Computed values

r²SCAN run on Ba2TmNbO6 in Fm-3m, (111) surface, ending in half a plane of Tm over BaO3 (remark: 4f levels left out) finished: computed surface electronic gap = 2.02 eV
HSE run on InAlN2 in Pmc21, Si on Al's site (remark: further charges may be stable) finished: ε(+/0) − E_v = 2.48 eV, E_c − ε(+/0) = 0.03 eV
r2SCAN with HSE06 band edges run on 4H-SiC, interstitial molybdenum atom finished: ε(4+/3+) − E_v = 0.02 eV, E_c − ε(4+/3+) = 3.12 eV, ε(3+/2+) − E_v = 0.50 eV, E_c − ε(3+/2+) = 2.65 eV, ε(2+/+) − E_v = 1.04 eV, E_c − ε(2+/+) = 2.10 eV
r²SCAN run on Ca3Al3SbSi2O14 in P321, neutral oxygen-site vacancy, site 6g at 0.09 0.23 0.76, O-rich finished: defect formation energy (no ionic relaxation) = 5.76 eV, ΔM_net = 0.0 μ_B
HSE run on gamma-BiB3O6 in P21/c, oxygen-site vacancy, site 4e at 0.19 0.53 0.32 (remark: further charges may be stable) finished: ε(2+/0) − E_v = 3.63 eV, E_c − ε(2+/0) = 1.30 eV
HSE run on CsNiBr3(11-20) surface in P63/mmc, outermost layer Br, subsurface CsNiBr, from the bulk band edges finished: electron affinity (EA) = 3.45 eV
r2SCAN+rVV10 run on SnO in Pca21 finished: computed monolayer bandgap E_g = 3.01 eV, computed minimum direct band gap of the monolayer = 3.25 eV, computed monolayer band gap with spin-orbit coupling = 2.97 eV
r2SCAN with HSE06 band edges run on SrBi2O6 in P-31m, strontium-site lanthanum, in equilibrium with the phases into which the crystal would decompose (remark: further charges may be stable) finished: defect formation enthalpy with the Fermi energy at midgap = -0.87 eV
r2SCAN+rVV10 with HSE06 band edges run on C2H4K2N2O5 in P21/c, potassium-site vacancy, site 4e at 0.19 0.74 0.22, in equilibrium with the phases into which the crystal would decompose (remark: further charges may be stable) finished: defect formation enthalpy with the Fermi energy at midgap = 0.91 eV
r²SCAN run on Na2LiBe2F7(1 0 1) surface in P-421m, outermost layer F (out of 3 F), subsurface Na, 2 F (out of 3 F) and Be finished: computed surface electronic gap = 7.38 eV
r²SCAN run on TiRh4In3(1 0 1) surface in I4/mmm, outermost layer a half-occupied layer of In, subsurface Rh finished: shift of the outer In atoms toward the vacuum, relative to the slab midplane = 0.03 angstrom
r2SCAN with HSE06 band edges run on tetragonal BaTiO3 in P4mm, interstitial Ti (remark: further charges may be stable; By its imaginary polar vibration the perfect crystal would distort at 0 K, and these numbers are for the undistorted form) finished: number of unpaired electrons in the +4 charge state = 0.00, number of unpaired electrons in the +3 charge state = 1
r2SCAN with HSE06 band edges run on HfW2O8 in P213, W on Hf's site finished: number of unpaired electrons in the +2 charge state = 0.00, number of unpaired electrons in the +1 charge state = 1, number of unpaired electrons in the 0 charge state = 2, number of unpaired electrons in the -1 charge state = 3
r2SCAN+rVV10 with HSE06 band edges run on MgCd4S5 in R3m, Mg vacancy (remark: further charges may be stable) finished: emission bandwidth at 300 K for electron capture by a center of charge -1 = 0.43 eV
HSE run on KS2O3 in Cc, Cl on O's site, site 4a at 0.12 0.06 0.44 finished: ε(+/0) − E_v = 2.22 eV, E_c − ε(+/0) = 2.90 eV, ε(0/−) − E_v = 2.29 eV, E_c − ε(0/−) = 2.82 eV
r2SCAN+rVV10 with HSE06 band edges run on L-SbOF in Pnma, fluorine-site sulfur (remark: further charges may be stable) finished: number of unpaired electrons in the +3 charge state = 0.00, number of unpaired electrons in the +1 charge state = 0.00, number of unpaired electrons in the 0 charge state = 1, number of unpaired electrons in the -1 charge state = 0.00
r²SCAN run on InS in I4/mmm, (110) surface, ending in InS over InS finished: mean of the two principal surface stresses (tension positive) = 0.5 N/m
HSE run on Sr3CuRhO6 in C2/c, (11-1) surface, ending in Sr over Sr and 2 O, from the bulk band edges finished: ionization potential = 3.70 eV
r²SCAN run on SrAgGa(11-22) surface in P-6m2, outermost layer SrAgGa, subsurface SrAgGa finished: mean of the two principal surface stresses (tension positive) = 0.4 N/m
r2SCAN+rVV10 with HSE06 band edges run on GaTeCl in Pnnm, Cl vacancy finished: PL FWHM (300 K, hole capture, initial charge -1) = 0.46 eV
r²SCAN run on 211 MAX phase Ti2AlC, Y at infinite dilution (remark: it replaces Al; with a chemical potential of -0.83 eV for the replaced atom) finished: impurity solution energy relative to its pure element = 0.91 eV
r²SCAN run on Ta2O5(0 2 1) surface in Pbam, outermost layer O, subsurface TaO, from the bulk band edges finished: ionization potential = 9.17 eV
r²SCAN run on Sr4Ir6O19(1 0 0) surface in I23, outermost layer 2 O, subsurface IrO2 finished: shift of the outer O atoms toward the vacuum, relative to the slab midplane = -0.10 angstrom
HSE run on Y3.833Sc2.167WO12 in R-3, substitutionally disordered alloy finished: computed energy band gap = 4.66 eV